Calculated properties

formula & space group & method & E$_{f}$ [eV atom⁻¹] \\
\hline
Pb$_{2}$SrO$_{2}$Cl$_{2}$ & C2/m, #12 & HSE06+D3 & -1.80 \\
Hf2RhAu & P4/nmm & DFT-r2SCAN & -0.66 \\
LiAlTe$_{2}$ (lithium aluminum telluride) & Pnma, #62 & r2SCAN+rVV10 & -0.77 \\
Pd$_{6}$As$_{2}$P & I4/mmm, #139 & DFT-r2SCAN & -0.35 \\